{"compound": "Ga1 Ir1 Mn1", "space_group": "P-62m", "method": "r2SCAN", "magnetic moment [μ_B/atom]": 0.00}
{"compound": "Mg5Rh6Bi", "space_group": "Cmmm", "method": "r2SCAN", "mean Bader charge on magnesium atoms [e]": 1.59, "mean Bader charge on rhodium atoms [e]": -1.38, "mean Bader charge on bismuth atoms [e]": 0.33}
{"compound": "Np1 S8 Tl3 Tm3", "space_group": "R-3m", "method": "r2SCAN+rVV10", "remark": "4f levels left out", "energy above the convex hull [meV atom⁻¹]": 20, "crystal density [g/cm^3]": 6.70, "total mag. moment w/o 4f contribution [μB per formula unit]": 0.00, "formation energy per atom including spin-orbit coupling [eV/atom]": -1.706}
{"compound": "Y3ScAl4", "space_group": "P4/mmm", "method": "r2SCAN", "bulk modulus B [GPa]": 69}
{"compound": "Bi1 Nb1 O6 Sr1", "space_group": "P-31c", "method": "r2SCAN shifted to the HSE06 gap", "direct optical absorption onset E_onset at 1 μm⁻¹ [eV]": 3.18, "calculated offset of the absorption onset above the band gap [eV]": 0.18, "direct optical absorption onset E_onset at 10 μm⁻¹ [eV]": 3.76, "direct optical absorption coefficient α at λ = 589 nm [per μm]": 0.00, "η_max of an ideal 0.5 μm thick solar cell (direct transitions only) [%]": 2.7}
{"compound": "Ca3 N6 Y1 Zr2", "space_group": "C2/m", "method": "r2SCAN", "shear modulus [GPa]": 101, "Young modulus [GPa]": 249, "negative ratio of transverse to axial strain": 0.23, "crystal density [g/cm^3]": 4.76, "bulk modulus B [GPa]": 155, "Ranganathan–Ostoja-Starzewski anisotropy index": 0.06}
{"compound": "As2 Pd1 Zr6", "space_group": "P-62m", "method": "r2SCAN", "reflectivity at 450 nm [%]": 51, "reflectivity at 550 nm [%]": 56, "reflectivity at 633 nm [%]": 55, "reflectivity at 650 nm [%]": 56}
{"compound": "Fe1 Nb2 Se4", "space_group": "C2/m", "method": "HSE06", "calculated band gap E_g [eV]": 0.00}